First-principles data

A neutral interstitial hydrogen atom (H$_\text{i}$) in hexagonal hafnium diboride (24-atom simulation cell, Hf-rich chemical potentials) was studied in r2SCAN, where its E$_{form}$ equals 1.87 eV. Within PBE, a neutral missing indium atom (v$_\text{In}$) (10-fold site) in intermetallic In$_{5}$Bi (space group R-3m) (24-atom simulation cell, Bi-rich chemical potentials) is found to have an E$_{form}$ of 0.53 eV. Within MACE-MPA-0 (machine-learned potential), a neutral missing silicon atom (v$_\text{Si}$) (site 5 of 11) in Ge$_{3}$Si$_{11}$ (space group R3m) (42-atom simulation cell, Si-rich chemical potentials) is found to have an E$_{form}$ of 2.53 eV. A neutral sulfur-on-tungsten antisite defect (S$_\text{W}$) (site 1 of 3) in TaW$_{3}$S$_{7}$Se (space group P3m1) (pure-element reservoirs, 36-atom supercell) was studied in SevenNet-0 (machine-learned potential) (remark: doubtful: it includes the strain energy of another functional's geometry), where its E$_{form}$ equals 4.84 eV. Within r2SCAN, a neutral missing gallium atom (v$_\text{Ga}$) (site 1 of 4) in Ga$_{4}$Te$_{3}$S (space group P3m1) (in-plane strain: -2% biaxial, plane: (0001), cell size: 32 atoms, μ$_{i}$ = μ$_{i}$(pure element)) (remark: doubtful: it includes the strain energy of another functional's geometry) is found to have an E$_{form}$ of 2.00 eV. Within rev-vdW-DF2, a neutral platinum-on-tin antisite defect (Pt$_\text{Sn}$) in Sn$_{2}$PtS$_{4}$Se$_{2}$ (space group P-3m1) (pure-element reservoirs, 36-atom supercell) is found to have an E$_{form}$ of -0.29 eV. A neutral Si-on-C antisite (next to 1 Nb and 3 Si) in NbSiC2 (space group P63mc) (32-atom cell, from the pure elements) was studied in r2SCAN, where its E$_{form}$ equals 1.84 eV. A neutral native aluminum interstitial (Al$_\text{i}$) in Al$_{2}$TeSe (space group R3m) (pure-element reservoirs, 52-atom supercell) was studied in PET-OMat-S+D3(BJ) (machine-learned potential), where its E$_{form}$ equals 1.36 eV. Within PBE, a neutral Si vacancy (site 3 of 3) in open-framework Si (Si24) (space group Cmcm) (60-atom cell, from the pure elements) (remark: doubtful: it includes the strain energy of another functional's geometry) is found to have an E$_{form}$ of 2.97 eV. A neutral missing titanium atom (v$_\text{Ti}$) in B19 TiPt (space group Pmma) (32-atom simulation cell, Ti-rich chemical potentials) was studied in SevenNet-l3i5 (machine-learned potential), where its E$_{form}$ equals 2.08 eV. Within PET-MAD-S 1.6 (machine-learned potential), a neutral Sb interstitial in Ga2AlAs2Sb (space group P3m1) (24-atom cell, from the pure elements) is found to have an E$_{form}$ of 4.02 eV. Neutral antisite gallium on the aluminum sublattice (site 2 of 2) in InGaAl2O6 (space group R3, #146) (40-atom cell, from the pure elements) was studied in PBEsol+D3(BJ) (remark: doubtful: it includes the strain energy of another functional's geometry), where its E$_{form}$ equals 2.81 eV.